Simulation summary

crystal, case, method, surface energy [J/m2]
(110) c-BN surface, film thickness 11.5 Å, GGA-PBEsol, 3.17